RbCaBr2Cl in #127 by r2SCAN + SOC -> SOC-induced valence-band spin splitting 0.00 meV, valence-band spin-splitting strength αv 0.00 eV Å, conduction-band spin splitting Δc 0.00 meV, spin-splitting coefficient α for conduction electrons 0.00 eV Å
Sr3Y2O6 in #139 by r2SCAN + SOC -> SOC-induced valence-band spin splitting 0.00 meV, valence-band spin-splitting strength αv 0.00 eV Å, conduction-band spin splitting Δc 0.00 meV, spin-splitting coefficient α for conduction electrons 0.00 eV Å
RbAsSeO6 in #149 by r2SCAN + SOC -> SOC-induced valence-band spin splitting 2 meV, conduction-band spin splitting Δc 0.00 meV
CuP4S3Br in #2 by r2SCAN + SOC -> SOC-induced valence-band spin splitting 0.00 meV, valence-band spin-splitting strength αv 0.00 eV Å, conduction-band spin splitting Δc 0.00 meV, spin-splitting coefficient α for conduction electrons 0.00 eV Å
RbNa3Pa4O12 in Im-3 by r2SCAN + SOC -> SOC-induced valence-band spin splitting 0.00 meV, valence-band spin-splitting strength αv 0.00 eV Å, conduction-band spin splitting Δc 0.00 meV, spin-splitting coefficient α for conduction electrons 0.00 eV Å
InAlP2Se8 in P222 by r2SCAN + SOC -> SOC-induced valence-band spin splitting 0.00 meV, valence-band spin-splitting strength αv 0.05 eV Å, conduction-band spin splitting Δc 4 meV
orthorhombic cadmium metatitanate in #62 by r2SCAN + SOC -> SOC-induced valence-band spin splitting 0.00 meV, valence-band spin-splitting strength αv 0.00 eV Å, conduction-band spin splitting Δc 0.00 meV, spin-splitting coefficient α for conduction electrons 0.00 eV Å
MgTiRhIn in F-43m by r2SCAN + SOC -> SOC-induced valence-band spin splitting 0.00 meV, valence-band spin-splitting strength αv 0.05 eV Å, conduction-band spin splitting Δc 0.00 meV, spin-splitting coefficient α for conduction electrons 0.09 eV Å
Li6NI2Br in #87 by r2SCAN + SOC -> SOC-induced valence-band spin splitting 0.00 meV, valence-band spin-splitting strength αv 0.00 eV Å, conduction-band spin splitting Δc 0.00 meV, spin-splitting coefficient α for conduction electrons 0.00 eV Å
Rb5AgP2 in P63/mmc by r2SCAN + SOC -> SOC-induced valence-band spin splitting 0.00 meV, valence-band spin-splitting strength αv 0.00 eV Å, conduction-band spin splitting Δc 0.00 meV, spin-splitting coefficient α for conduction electrons 0.00 eV Å
Mg3ZnO4 in #65 by r2SCAN + SOC -> SOC-induced valence-band spin splitting 0.00 meV, valence-band spin-splitting strength αv 0.00 eV Å, conduction-band spin splitting Δc 0.00 meV, spin-splitting coefficient α for conduction electrons 0.00 eV Å
Sr5(BO3)3Cl in #20 by r2SCAN + SOC -> SOC-induced valence-band spin splitting 1 meV, conduction-band spin splitting Δc 0.00 meV
C8H17ClF2N3O2P in #2 by r2SCAN + SOC -> SOC-induced valence-band spin splitting 0.00 meV, valence-band spin-splitting strength αv 0.00 eV Å, conduction-band spin splitting Δc 0.00 meV, spin-splitting coefficient α for conduction electrons 0.00 eV Å
C12H21NO in P21 by r2SCAN + SOC -> SOC-induced valence-band spin splitting 0.00 meV, conduction-band spin splitting Δc 0.00 meV
Sr3CaTa2O9 in #14 by r2SCAN + SOC -> SOC-induced valence-band spin splitting 0.00 meV, valence-band spin-splitting strength αv 0.00 eV Å, conduction-band spin splitting Δc 0.00 meV, spin-splitting coefficient α for conduction electrons 0.00 eV Å
Li2GeF6 in P321 by r2SCAN + SOC -> SOC-induced valence-band spin splitting 13 meV, conduction-band spin splitting Δc 0.00 meV